Calculated properties

clean (101) surface of anatase TiO2, ligand transfer O* + Hacac → O-H* + acac*, which hands acac to a top Ti atom (originally bonded to 5 O), A = 1.55 nm² per surface cell | HSE06-D3(BJ)//r2SCAN+rVV10 (remark: not checked against measurements) | adsorption energy before reaction (negative if bound) -1.34 eV | energy change from the separated reactants to the product -1.49 eV
amorphous Al2O3 with 7.2 OH per nm², reaction WF6 → WF5* + F* at a full inhibitor layer of acetic acid (bound by AcOH + OH* → C2H3O2* + H2O; 5.4 per nm²), less one molecule per cell,, 1.11 nm² cell, gas at 10 Pa | transition-state theory on ωB97M-V//r2SCAN+rVV10 (remark: not checked against measurements; a higher saddle may lie on the way; a surface atom is drawn up, over an unknown barrier; from a constrained structure, not a true saddle; one patch of a glass that a learned potential made; the reference layer relaxed to a lower form; the slab has a lower form; the top may be a constrained point on the way into the layer; with estimated vibrations) | log10 of the forward rate constant from the adsorbed state (s⁻¹) at 400 °C -8.4
dangling bond on a Ga atom back-bonded to two As and one O, near the interface between Al2O3 and In0.5Ga0.5As(001) terminated by cations, 0.5 Å into the In0.5Ga0.5As from interface 2, the lower cation-terminated (001) face of In0.5Ga0.5As against Al2O3, total charge 0, reaction: Ga-H + H2O → Ga-OH + H2 | HISS (remark: one path at one site in one model; an end point may not be fully relaxed; more than one step, with one saddle converged; not checked against measurements) | forward reaction barrier 0.90 eV
zincblende Si0.5Ge0.5 (#216), complex of the H interstitial and a Si vacancy defect, an ordered alloy, charge 0, Cs symmetry, local vibrational mode: the highest of 3, mainly a stretch of Ge-H | PBEsol at r2SCAN's lattice | harmonic vibrational frequency (64-site supercell, single k-point) 1853 1/cm
polar orthorhombic ZrO2 with Ge substituting for 6.25% of the cations, (001) film, -3% biaxial strain, one Zr30Ge2O64 SQS, lowest-barrier unconstrained switching path found, 32 f.u. | PBEsol (remark: not checked against measurements; the path passes a structure below both polar states) | switching barrier E_b 8.9 meV per formula unit
aqueous [Cu(C3H6NO2)(H2O)4]⁺, octahedral, doublet, ligand bound by 1 amine N and 1 carboxyl O; ligand, in any protonation state: β-alaninate | B3LYP-D4/C-PCM with no outer waters | O–H bond length for the most positively charged H 0.972 angstrom | zero point energy E_ZP 513.1 kJ/mol | Cu coordination number 6
cubic boron monoarsenide (#216), N interstitial, net charge +1 e | HSE06 (remark: from a small supercell, whose images affect the defect strongly; rough, as an atom is too loosely held to be harmonic) | bond-stretching force constant k between N and its nearest B neighbor 36.6 eV/Å² | spring constant along the N–As axis for each of the 2 nearest As atoms 12.7 eV/Å²
4-atom Co cluster on single-layer hexagonal BN, unreacted on the surface | HSE06+D3(BJ)//r2SCAN+rVV10 (remark: the same calculation in r2SCAN+rVV10 missed its lab check) | energy of the heaped or upright form less the flat-lying form -0.19 eV
cubic elemental tantalum (#229), Cu(i) migration | r2SCAN (remark: this method missed its lab check) | E_saddle,max − E_sub 2.79 eV
bare Cu(111), reaction AlMe2(OiPr) → C5H12AlO* + H* (by C-H scission; AlMe2(OiPr) = isopropoxodimethylaluminium), 0.88 nm² cell, gas at 10 Pa | transition-state theory on optB88-vdW//r2SCAN+rVV10 (remark: r2SCAN+rVV10 missed its lab check on sticking probabilities; assumes that the H is carried off) | log10 of the net rate per site in s⁻¹ at 150 °C, for this reaction in the absence of competing ones 4.0 | log10 of the net rate per site in s⁻¹ at 250 °C, for this reaction in the absence of competing ones 3.7 | log10 of the net rate per site in s⁻¹ at 350 °C, for this reaction in the absence of competing ones 3.0 | log10 of the net rate per site in s⁻¹ at 450 °C, for this reaction in the absence of competing ones 2.5
hydroxylated m-ZrO2(-111) with 4.5 × 10¹⁴ bridging OH/cm², full inhibitor layer of acetylacetone (enol) (bound by Hacac + OH* → C5H7O2* + H2O), 1.33 nm² supercell, coverage of 3.0 molecules/nm² | rev-vdW-DF2//r2SCAN+rVV10 (remark: r2SCAN+rVV10 missed its lab check on layers' densities and losses) | average energy change of the reaction per molecule -0.68 eV | re-adsorption reaction energy of the least strongly bound molecule -0.41 eV
gas-phase reaction [Ge(NMe2)2]2 → 2 Ge(NMe2)2 | ωB97M-V//PBE0-D3(BJ) (remark: not checked against measurements) | dissociation enthalpy at 298 K 85.1 kJ/mol | ΔG_rxn at 298 K and 1 bar 24 kJ/mol | ΔG_rxn at 500 K and 1 bar -17 kJ/mol | ΔG_rxn at 700 K and 1 bar -58 kJ/mol
NF2 on α-cristobalite SiO2(101) with 4.9 single silanols per nm², adsorbed as the whole molecule, 0.61 per square nanometre | HSE06-D3//r2SCAN+rVV10 (remark: the same calculation in r2SCAN+rVV10 missed its lab check; at best metastable, as a reacted form is lower in r2SCAN+rVV10) | adsorption energy (negative if bound) -0.12 eV
Ge (Fd-3m) with In on 3.12% of the Ge sites (1.4×10²¹ cm⁻³), periodic array of neutral dopants, at the undoped r2SCAN lattice, no spin-orbit coupling, conduction band edge taken at L | LAK on r2SCAN geometries (remark: not checked against measurements) | depth of E_F below the valence-band edge for rigid undoped-host bands with the same hole count 0.486 eV | rigid-band density of states at the Fermi level of the undoped host at the same hole concentration 4.9e+21 per eV per cm³
bare W(110), reaction MoOF4 → MoF4* + O* at a full inhibitor layer of acetylacetone (enol) (bound by Hacac → C5H7O2* + ½ H2; 2.7 per nm²), 1.48 nm² cell | optB88-vdW//r2SCAN+rVV10 (remark: not checked against measurements) | energy of the adsorbed products relative to the separated reactants -0.88 eV
*SiBr3Cl → *SiBr3 + *Cl on TaSi2(10-12) (Si-terminated) | harmonic transition-state theory on RPBE//rev-vdW-DF2 (remark: only an estimate, as no saddle converged; the reactant is unbound in this method, so this means little) | log10 of the forward rate constant in s⁻¹ at 200 °C 2.0 | log10 of the forward rate constant in s⁻¹ at 300 °C 3.8 | log10 of the forward rate constant in s⁻¹ at 400 °C 5.1
amorphous InGaZnO4 with a low mass density of 5.24 g cm⁻³, O atom (bonded to 2 Ga and 1 Zn; to 2 Ga and 2 Zn without the defect; 2.90 Å from the defect) at an O vacancy (charge +2; the missing O was bonded to 2 Ga and 1 Zn; nearest metals Ga at 2.3 Å, Ga at 2.8 Å, Zn at 3.4 Å and In at 4.0 Å) | HSE06 on r2SCAN geometries (remark: such values missed their lab check; a learned potential made the glass) | NQCC C_Q for ¹⁷O -4.92 MHz
clean RuAl(110), Si atom (in ISi; bonded to I, and to 2 Ru of the surface) of reacted SiI4 (split into ISi (on Ru) and 3 × I (on Ru)), coverage = 1.00/nm2 | PBEsol ΔSCF on r2SCAN+rVV10 geometries (remark: its lab check passed, but had no case like this; other products may be lower) | BE(Si 2p3/2) relative to the Fermi edge with single-line experimental calibration 99.74 eV
amorphous HfO2 surface at a coverage of 6.7 OH per nm², Cl atom (bonded to Zr) of intact adsorbed ZrCl4, coverage = 0.84/nm2 | HSE06 ΔSCF on r2SCAN+rVV10 geometries (remark: not checked against measurements; one small patch, and a learned potential made the glass; a bond of the surface opens) | ΔE_B(Cl 2p3/2) relative to Zr-bonded Cl in ZrCl4 gas -3.05 eV
amorphous 3:1:2 indium-gallium-zinc oxide, O atom (bonded to 2 In and 2 Zn at 2.01 to 2.19 Å), no defects, quench #6 | HSE06 on r2SCAN geometries (remark: such values missed their lab check; a learned potential made the glass) | NQCC C_Q for ¹⁷O 2.40 MHz
ethylenediamine-assisted hydrolysis of the Si–N bond in the silicon nitride cluster model Si(OH)3-NHSiH3 in aqueous solution, associative pathway, 3 additional explicit waters, etchant concentration 1 mol/L | ωB97M-V/SMD//B3LYP-D4 (remark: this method missed its lab check; the change with temperature is unreliable; ωB97M-V's Si-N barriers are far below those from measured etch rates) | Gibbs free energy of activation ΔG‡ at 80 °C for the greatest climb from the reactants or any previously reached minimum 80.3 kJ/mol | log10 of the pseudo-first-order Eyring rate constant per bond in s⁻¹ at 80 °C and 1 mol/L etchant 1.0
reaction TaF2Cl3(g) + e⁻ → TaFCl3(g) + F⁻(g) | ωB97M-V//ωB97X-D3(BJ) (remark: not checked against measurements) | thermodynamic energy threshold E_thr at 0 K 2.17 eV
clean C54-TiSi2(001), reaction Ru(cymene)(chd) → Ru(cymene)* + chd* (with further changes of bonds; Ru(cymene)(chd) = (1,3-cyclohexadiene)(p-cymene)ruthenium), slab cell with a surface area of 1.57 nm² | optB88-vdW//r2SCAN+rVV10 (remark: r2SCAN+rVV10 missed its lab check on barriers; a higher saddle may lie on the way; the slab has a lower form) | E_TS − E(separated reactants) -2.46 eV
an adlayer of atomic I on Ni-terminated δ-Ni2Si(100) (axes b < a < c), 1.05 nm² cell | r2SCAN+rVV10//rev-vdW-DF2 (remark: not checked against measurements) | adlayer formation energy per adsorbate at 1.0/nm², with gas-phase I2 as the reference state -2.19 eV | adlayer formation energy per adsorbate at 1.9/nm², with gas-phase I2 as the reference state -2.18 eV | adlayer formation energy per adsorbate at 2.9/nm², with gas-phase I2 as the reference state -2.01 eV | adlayer formation energy per adsorbate at 3.8/nm², with gas-phase I2 as the reference state -1.90 eV | adlayer formation energy per adsorbate at 4.8/nm², with gas-phase I2 as the reference state -1.83 eV | adlayer formation energy per adsorbate at 5.7/nm², with gas-phase I2 as the reference state -1.72 eV
OH/4H-SiC(0001) (one OH on every first-layer Si), tetrakis(dimethylamido)hafnium adsorbed, lateral cell area 0.98 nm², under 10 Pa of gas | transition-state theory on HSE06-D3(BJ)//r2SCAN+rVV10 (remark: not checked against measurements; on the hexagonally stacked one of this polytype's two terraces) | log10 θ_mol,eq (fractional, non-reactive) at 250 °C -10.6
HfO2 in the tetragonal P42/nmc structure with Sc replacing 6.25% of the cations, charge-balanced by vacancies on 1.56% of the O sites, in-plane lattice fixed to the polar phase's (001) plane at -2% biaxial strain, most stable orientation of this phase, one Hf30Sc2O63 special quasirandom structure | r2SCAN (remark: not checked against measurements) | pseudocubic short-axis length 4.929 angstrom | intermediate pseudocubic lattice parameter 5.099 angstrom | longest pseudocubic lattice constant 5.135 angstrom
aqueous conversion of [SiO(H2SiO4)(H3SiO4)(OH)]²⁻ (tetrahedral, singlet, ligand bound by 2 O, protonated at O ×5) to [Si(H2SiO4)2(OH)2]²⁻ (tetrahedral, singlet, ligand bound by 2 O, protonated at O ×4), balanced by liquid water; ligand, in any protonation state: silicate | PBE0-D3(BJ)/SMD//B3LYP-D4 with no outer waters (remark: not checked against measurements) | Gibbs energy change under standard-state conditions at 25 °C 10.1 kJ/mol
reaction AlH3(N(CH3)3)* → AlH3* + N(CH3)3* on Al/Ni-terminated NiAl(110) precovered with 12.8 Al per nm², lateral cell area: 0.94 nm² | harmonic transition-state theory on optB88-vdW//rev-vdW-DF2 (remark: the same calculation in rev-vdW-DF2 missed its lab check on clean surfaces' barriers; only an estimate, as no saddle converged; may be too fast, as any rise to the separated fragments isn't counted) | log10 of the forward rate constant in s⁻¹ at 200 °C 9.0 | log10 of the forward rate constant in s⁻¹ at 300 °C 10.0 | log10 of the forward rate constant in s⁻¹ at 400 °C 10.7 | log10 of the probability of reaction per surface impingement from the gas at 300 °C 0.0
gas-phase dissociative ionization e⁻ + CoEt(CO)3 → CoEt(CO)2 + CO⁺ + 2 e⁻ | B2GP-PLYP-D3(BJ)//ωB97X-D3(BJ) (remark: not checked against measurements) | thermodynamic energy threshold E_thr at 0 K 15.55 eV
Os + Au system (two neutral atoms in free space), lowest-lying state found, unrestricted orbitals | scalar-relativistic r2SCAN | N↑ − N↓ at 1 Å separation 3 | N↑ − N↓ at 1.1 Å separation 3 | N↑ − N↓ at 1.2 Å separation 3 | N↑ − N↓ at 1.3 Å separation 1 | N↑ − N↓ at 1.4 Å separation 1 | N↑ − N↓ at 1.5 Å separation 3
rock-salt MgO, (111) film at +1% biaxial strain, space group R-3m | r2SCAN+rVV10 (remark: not checked against measurements) | strain energy relative to the unstrained cell 4.9 meV per formula unit | mean in-plane stress σ_∥ (tension positive) 4.1 GPa
B-Nb2O5 (C2/c), P on O's site, on the 4e site with 2 Nb neighbours at a mean 1.93 Å | r2SCAN with HSE06 band edges + a polaron self-interaction correction (remark: the host's gap is unsure; this method missed its lab check) | (4+/-) defect level above the top of the valence band 3.34 eV | (4+/-) defect level below the bottom of the conduction band 0.72 eV